Simulation summary

- AgCa2O3 [C2/m]: DFT-r2SCAN electronic DOS in a window of about ±0.4 eV centered on the Fermi energy 0.185 states/eV per atom
- GaRhV6 [Pm-3]: TM electronic DOS in a window of about ±0.4 eV centered on the Fermi energy 1.091 states/eV per atom
- Ru3AsP [P-3m1], 2 + 2 superlattice: DFT-HSE06 electronic DOS in a window of about ±0.4 eV centered on the Fermi energy 0.400 states/eV per atom
- ordered Cr3Sn0.5Ge0.5 [P-3m1], 2 + 2 superlattice: SCAN electronic DOS in a window of about ±0.4 eV centered on the Fermi energy 0.963 states/eV per atom
- VTaSi4 [P4/mmm], 1 + 1 superlattice: LDA+SOC electronic DOS in a window of about ±0.4 eV centered on the Fermi energy 0.364 states/eV per atom
- Al3Ru2 [I4/mmm]: DFT-PBEsol electronic DOS in a window of about ±0.4 eV centered on the Fermi energy 0.344 states/eV per atom
- ordered ZrTe0.5Se0.5 [P21/c], 2 + 2 superlattice: AM05 electronic DOS in a window of about ±0.4 eV centered on the Fermi energy 0.464 states/eV per atom
- AlNiCoSi2 [P2/m], 1 + 1 superlattice: DFT (LDA) electronic DOS in a window of about ±0.4 eV centered on the Fermi energy 0.248 states/eV per atom
- Pt2Ag3Ti3 [R-3m], 1 + 1 superlattice: MS2 electronic DOS in a window of about ±0.4 eV centered on the Fermi energy 1.024 states/eV per atom
- ordered Cr2As0.5P0.5 [P4/nmm], 2 + 2 superlattice: DFT-PBEsol (remark: not the ground state) electronic DOS in a window of about ±0.4 eV centered on the Fermi energy 1.223 states/eV per atom, degree of spin polarisation around E_F 45.02 %, maximum atom-resolved spin moment 2.001 Bohr magnetons, E_MCA (positive: easy axis, negative: easy plane) 0.000 meV atom⁻¹, magneto-crystalline anisotropy energy (MAE) per volume (positive values favour an easy axis) 0.005 MJ/m³, μ_orb of the most magnetic element -0.007 Bohr magnetons
- Ni3CoGe2 [P4mm]: rSCAN electronic DOS in a window of about ±0.4 eV centered on the Fermi energy 0.741 states/eV per atom
- Sn3InAlSr2 [C2/m], 2 + 2 superlattice: DFT-r2SCAN electronic DOS in a window of about ±0.4 eV centered on the Fermi energy 0.371 states/eV per atom
- GaPtCoMn [F-43m]: mBEEF electronic DOS in a window of about ±0.4 eV centered on the Fermi energy 0.290 states/eV per atom, degree of spin polarisation around E_F 34.47 %, maximum atom-resolved spin moment 3.645 Bohr magnetons
- CoLaGeP [P4/nmm]: DFT-r2SCAN electronic DOS in a window of about ±0.4 eV centered on the Fermi energy 0.558 states/eV per atom
- SnIr4Sc2Ge [P4/nmm], 2 + 2 superlattice: DFT-HSE06 (remark: doubtful: the k-mesh, or the interpolation on it, may be too coarse) electronic DOS in a window of about ±0.4 eV centered on the Fermi energy 0.132 states/eV per atom
- TiZrHf2N2 [P2/m], 2 + 2 superlattice: DFT-r2SCAN electronic DOS in a window of about ±0.4 eV centered on the Fermi energy 0.689 states/eV per atom
- ordered Ba2Zn0.5Cd0.5 [P4/mmm], 1 + 1 superlattice: PBEsol+D3(BJ) electronic DOS in a window of about ±0.4 eV centered on the Fermi energy 1.023 states/eV per atom
- CoSiGe [P4/mbm], 1 + 1 superlattice: DFT (LDA) electronic DOS in a window of about ±0.4 eV centered on the Fermi energy 0.404 states/eV per atom
- YSi2 [P6/mmm]: DFT-HSE06 electronic DOS in a window of about ±0.4 eV centered on the Fermi energy 0.461 states/eV per atom
- NbRu2Al [P4/mmm]: WC electronic DOS in a window of about ±0.4 eV centered on the Fermi energy 0.230 states/eV per atom
- HfZrCSe [P-6m2]: WC electronic DOS in a window of about ±0.4 eV centered on the Fermi energy 0.222 states/eV per atom
- WVB4 [Pmma], 2 + 2 superlattice: AM05 electronic DOS in a window of about ±0.4 eV centered on the Fermi energy 0.456 states/eV per atom
- Cu2Ni2Sr2SiGe [P3m1], 1 + 1 superlattice: TPSS electronic DOS in a window of about ±0.4 eV centered on the Fermi energy 0.486 states/eV per atom
- 3R-TaS2: HSE06+D3(BJ) electronic DOS in a window of about ±0.4 eV centered on the Fermi energy 0.517 states/eV per atom
- WCo [Pmma]: DFT-PBEsol electronic DOS in a window of about ±0.4 eV centered on the Fermi energy 0.898 states/eV per atom
- FeCoYSiGe [Pmn21], 2 + 2 superlattice: DFT-r2SCAN electronic DOS in a window of about ±0.4 eV centered on the Fermi energy 0.526 states/eV per atom
- MoCrP2 [P-6m2], 2 + 2 superlattice: r2SCAN-L electronic DOS in a window of about ±0.4 eV centered on the Fermi energy 0.576 states/eV per atom
- WCo5 [Cmmm]: DFT-r2SCAN electronic DOS in a window of about ±0.4 eV centered on the Fermi energy 0.906 states/eV per atom, degree of spin polarisation around E_F -45.99 %, maximum atom-resolved spin moment 1.552 Bohr magnetons
- Cd2Au2ScY [P4/mmm], 1 + 1 superlattice: DFT-r2SCAN electronic DOS in a window of about ±0.4 eV centered on the Fermi energy 0.417 states/eV per atom
- hcp Al [P63/mmc]: GW (G₀W₀@PBEsol) electronic DOS in a window of about ±0.4 eV centered on the Fermi energy 0.408 states/eV per atom
- Ca2Co2SnSi [P4mm], 1 + 1 superlattice: v2-sregTM electronic DOS in a window of about ±0.4 eV centered on the Fermi energy 0.736 states/eV per atom
- Mn2TaB [Cmcm]: DFT-PBEsol electronic DOS in a window of about ±0.4 eV centered on the Fermi energy 0.795 states/eV per atom